Calculated properties

When Ba2CdSiF2 (P63/mmc) is calculated with an estimate of the branch point (r2SCAN+rVV10), the branch-point energy E_BP above the valence-band edge is -1.42 eV.